Calculations on Pd2Cd5Au in No. 65 with DFT (PBEsol) yield a ΔH_f of -0.3 eV per atom.

With WC, we obtain for Mg2Cd2SSe3 in No. 156 a ΔH_f of -0.9 eV per atom.

Calculations on ZrRuAl2 in No. 63 with HSE06 hybrid DFT (remark: doubtful: it includes the strain energy of another functional's geometry) yield a ΔH_f of -0.6 eV per atom.

With PET-OMAD-S (machine-learned potential), we obtain for AgCdCl3 in C2/m a ΔH_f of -0.8 eV per atom.

With mBEEF, we obtain for KCoSe2 in No. 160 a ΔH_f of -0.7 eV per atom.

Calculations on Sc2Zn in No. 139 with DFT-LDA yield a ΔH_f of -0.2 eV per atom.

With HSE06 hybrid DFT, we obtain for VNi2Zn in No. 123 (remark: doubtful: it includes the strain energy of another functional's geometry) a ΔH_f of -0.2 eV per atom.

With r2SCAN meta-GGA, we obtain for Mg8Ir2MnCu in P422 (remark: not the ground state) a ΔH_f of -0.2 eV per atom.

With HSE06 hybrid DFT, we obtain for L12 VRh3 (remark: doubtful: it includes the strain energy of another functional's geometry) a ΔH_f of -0.5 eV per atom.

With DFT (PBEsol), we obtain for CoPtNiAl3 in P4mm a ΔH_f of -0.7 eV per atom.

With MACE-MPA-0 (machine-learned potential), we obtain for Ba3Ca2SnS6 in No. 5 a ΔH_f of -1.8 eV per atom.

Calculations on Au2ScBO4 in No. 82 with SevenNet-0 (machine-learned potential) yield a ΔH_f of -1.6 eV per atom.

With PET-MAD-S 1.6 (machine-learned potential), we obtain for Zr2HfC3 in No. 71 a ΔH_f of -1.1 eV per atom.

Calculations on CaCo2Si2 in No. 139 with HSE06 hybrid DFT yield a ΔH_f of -0.4 eV per atom.

With AM05, we obtain for InSn3 in No. 139 (remark: doubtful: it includes the strain energy of another functional's geometry) a ΔH_f of 0.0 eV per atom.

Calculations on CaAuH3 in No. 160 with SG4 yield a ΔH_f of -0.3 eV per atom.

Calculations on V2Ir3Sn in No. 123 with r2SCAN+SOC yield a ΔH_f of -0.3 eV per atom.

Calculations on HfPd6In in No. 123 with r2SCAN meta-GGA yield a ΔH_f of -0.7 eV per atom.

With HSE06 hybrid DFT, we obtain for Ge5S3Se2 in R-3m a ΔH_f of -0.1 eV per atom.

With DFT (PBEsol), we obtain for TaWCo6 in No. 123 a ΔH_f of -0.2 eV per atom.

With WC, we obtain for Mg6S5Se in No. 164 (remark: doubtful: it includes the strain energy of another functional's geometry) a ΔH_f of -1.5 eV per atom.

Calculations on MgLaRh4 in No. 216 with r2SCAN+rVV10 yield a ΔH_f of -0.5 eV per atom.

With r2SCAN meta-GGA, we obtain for Zn5Hg2S6Se in No. 44 a ΔH_f of -0.7 eV per atom.

With DFT (PBEsol), we obtain for Ba4Sb3AsO14 in No. 12 a ΔH_f of -2.1 eV per atom.